{"compound": "LaMg8", "space_group": "No. 139", "system": "(001)-oriented surface", "method": "r2SCAN", "surface energy [J/m2]": 0.8}